Computed values

Crystal  Space group  Case  Theory  Remark  Result
(11-21)[1-100] symmetric tilt boundary in hexagonal close-packed Ti  -  pulled along its normal at 0 K with the lateral lattice held, 36-site bicrystal 5.1 Å across at its narrowest with boundaries 13 Å apart, 450 eV cutoff, strain counted from the clean bicrystal's length  r2SCAN meta-GGA  a lower structure of the boundary may exist; the cell's two boundaries interact  length of the Ti–Ti bond that lengthens most under the load, at 0% strain 2.86 angstrom; largest inscribed sphere radius at 0% strain, with atoms treated as points 2.0 angstrom
product complex (PC) for the abstraction IrCl3(g) + SiCl3(g) → IrCl2(g) + SiCl4(g)  -  quartet  PBE0-D3(BJ)//ωB97X-D3(BJ)  not checked against measurements; strong spin-orbit coupling is left out  ΔH_298 with respect to the isolated reactants -210.4 kJ/mol
aqueous [Pb(C2H7NO)(OH)]⁺  -  distorted trigonal pyramidal, singlet, ligand bound by 1 alcohol OH and 1 amine N, protonated at coordinated alcohol O; ligand, in any protonation state: ethanolamine  B3LYP-D4/C-PCM with no outer waters  -  highest normal-mode frequency (harmonic) 3788 1/cm
gallium nitride  -  manganese–zinc defect pair (Mn_Ga–Zn_Ga), charge +1, spin 1, about Cs symmetry, nucleus: Ga with 4 N at 1.92 to 2.02 Å, 3.19 Å from the atom with the most spin, mean of 2 alike  r2SCAN on HSE06 geometries  -  C_Q(⁶⁹Ga) 25.7 MHz; local spin population from Voronoi analysis 0.011 electrons
protolytic ligand substitution of VCl4(g) with CH3CH(CH3)OH(g) that produces V(CH3CH(CH3)O)Cl3(g) and releases HCl(g)  -  -  r2SCAN-D4//ωB97X-D3(BJ)  the same calculation in ωB97M-V missed its lab check on transition metals' reaction enthalpies  ΔH_rxn at 298 K -27.0 kJ/mol
Pt2Al3  P-3m1  free-standing 0.81 nm diameter [0001] nanowire, 17 atoms per repeat, as Al10Pt7, 300 K, current along the wire  PBEsol on rescaled r2SCAN geometries  not checked against measurements  ballistic quantum conductance at ΔE_F = -0.2 eV 4.07 G₀; ballistic quantum conductance at ΔE_F = -0.1 eV 2.88 G₀; ballistic quantum conductance at ΔE_F = +0.1 eV 6.42 G₀; ballistic quantum conductance at ΔE_F = +0.2 eV 6.15 G₀
Ge at the Σ11 (113)[1-10] symmetric tilt grain boundary in bcc Mo  -  substituting for Mo 2.0 Å from the boundary plane, one solute atom per 0.99 nm²  r2SCAN meta-GGA  this method missed its lab check  dopant or impurity segregation energy, bulk Mo substitutional site as zero (negative if trapped) -0.48 eV
dissociation of adsorbed Si2H6 into adsorbed SiH3SiH2 and H on Co/Si-terminated CoSi(100) with 8.5 preadsorbed Cl atoms per nm²  -  1.17 nm² cell  r2SCAN+rVV10//rev-vdW-DF2  the same calculation in rev-vdW-DF2 missed its lab check on clean surfaces' barriers; the surface itself rearranges; the layer rearranges into a higher form than its reference, and a lower one may exist; the slab's lower magnetic state isn't used  E_a,rev (from separately adsorbed products) 0.68 eV
monoclinic ZrO2  P21/c  C on O's site, on the O site with 3 Zr neighbours at a mean 2.09 Å, net spin 1 μB at charge +5 and 0 μB at charge +4, in a metastable form at charge +4  DD-r2SCAN  it has rearranged away from the named sites; one charge is never the lowest (negative U); such values missed their lab check  structural relaxation energy of the q = +5 state from the atomic positions of the q = +4 state 1.78 eV; Huang–Rhys factor S for relaxation in charge state +5 from the geometry of charge state +4 50; energy of the effective phonon mode at charge +5, 1D configuration coordinate for the +5/+4 transition 32 meV; structural relaxation energy of the q = +4 state from the atomic positions of the q = +5 state 1.77 eV; Huang–Rhys factor S for relaxation in charge state +4 from the geometry of charge state +5 37; energy of the effective phonon mode at charge +4, 1D configuration coordinate for the +5/+4 transition 44 meV
gaseous OF  -  name: oxygen monofluoride  G0W0@ωB97X-D3(BJ)//ωB97X-D3(BJ)  not checked against measurements  vertical ionization energy from occupied level 1 (counted from the HOMO, degenerate levels as one) 13.0 eV; vertical ionization energy from occupied level 2 (counted from the HOMO, degenerate levels as one) 13.7 eV; vertical ionization energy from occupied level 3 (counted from the HOMO, degenerate levels as one) 15.0 eV; vertical ionization energy from occupied level 4 (counted from the HOMO, degenerate levels as one) 17.8 eV; vertical ionization energy from occupied level 5 (counted from the HOMO, degenerate levels as one) 18.9 eV; vertical ionization energy from occupied level 6 (counted from the HOMO, degenerate levels as one) 19.6 eV
clean Cu(110) surface  -  Mo atom (in ClMoO2; bonded to 2 O and Cl, and to 2 Cu of the surface) of the adsorbed product of the step MoO2Cl2 → MoO2Cl* + Cl*, coverage 0.93 per nm²  r2SCAN+rVV10  not fully relaxed in its magnetic state; the product may have lower forms  smallest bond length d(Mo–O) 1.74 angstrom; d_max(Mo–O) 1.81 angstrom; Mo-Cl bond distance 2.37 angstrom; distance from Mo to the nearest surface Cu atom 2.62 angstrom; largest Mo(adsorbate)–Cu(surface) bond distance 2.64 angstrom; height h above the top non-H atom of the adsorbate-free slab 1.5 angstrom
α-cristobalite SiO2(101) with 4.9 single silanols per nm²  -  band of the Mo-O stretch of O bonded to Mo (one mode per cell) at the reacting site before the step O-MoOCl3* + H → O-MoOCl2* + HCl (earlier: MoOCl4 binds at O-H and loses Cl as HCl), 1.6 nm² cell  r2SCAN+rVV10  -  mean length of the bonds involved in the stretch 1.652 angstrom; bond-projected interatomic force constant in Cartesian coordinates 55.6 eV/Å²
a-In-Ga-O (cation ratio In:Ga = 1:5)  -  O atom (bonded to 3 Ga; 2.62 Å from the defect) at an O vacancy holding one H (charge -1; as H on metal; the missing O was bonded to 3 Ga; nearest metals Ga at 1.8 Å, Ga at 1.8 Å, Ga at 2.0 Å, Ga at 3.3 Å and Ga at 3.6 Å)  LAK on r2SCAN geometries  such values missed their lab check; a learned potential made the glass; metals trap two of the electrons, and in HSE06 such forms are almost never as stable as charge +1  oxygen-17 quadrupolar coupling C_Q 4.89 MHz
HF-mediated Ge–O bond scission in the GeO2 model cluster Ge(OH)3-OGe(OH)3 in water  -  6 further explicit waters, etchant at 1 mol/L, associative path  r2SCAN-D4/SMD//B3LYP-D4  this method missed its lab check  ΔG‡(25 °C, largest rise from reactants or any earlier minimum) 16.8 kJ/mol; log₁₀(k_TST/s⁻¹) per bond (25 °C, [etchant] = 1 M) 9.8
InAlP2 (space group P-4m2) with 12.5% of the In atoms replaced by C (1.4×10²¹ cm⁻³)  -  ordered alloy, periodic array of neutral dopants, at the undoped r2SCAN lattice, site symmetry m, no spin-orbit coupling  LAK on r2SCAN geometries  not checked against measurements; another form is close in energy, and other methods may prefer it; other states lie between the host-like edges  calculated bandgap shift upon doping, measured between the host-like band edges -0.079 eV
Si0.5Ge0.5(100), with OH on each dimer's Si and H on its Ge, on alternate sides of the row  -  reaction O-H* + AlMe3 → O-AlMe2* + CH4 (first ligand exchange), 1.22 nm² cell  transition-state theory on ωB97M-V//r2SCAN+rVV10  r2SCAN+rVV10 missed its lab check on barriers; one random arrangement of the alloy  common logarithm of the barrier-crossing frequency per free site, in s⁻¹, from the gas at 1 Torr and 400 °C 4.2; log10 of the rate constant in s⁻¹ from the adsorbed state at 100 °C 4.5; log10 of the rate constant in s⁻¹ from the adsorbed state at 200 °C 6.3; log10 of the rate constant in s⁻¹ from the adsorbed state at 300 °C 7.6; log10 of the rate constant in s⁻¹ from the adsorbed state at 400 °C 8.4